## NiPt3(100) surface [P4/mmm], half a layer of NiPt termination above 2 Pt
DFT-r2SCAN results
surface formation energy: 2.03 J m-2

## PdSe2O5(310) surface [C2/c], Se (out of SeO2) termination above 2 O, O, 2 O (out of SeO2) and Pd2Se2
r²SCAN+rVV10 results
surface formation energy: 0.30 J m-2

## MgBeSi2P4 [I-4], (100) surface, ending in 2 P over MgBeSi2
DFT-r2SCAN results
surface formation energy: 0.97 J m-2

## potassium amide(110) surface [P2_1/m], H termination above H and KN
r²SCAN+rVV10 results
surface formation energy: 0.19 J m-2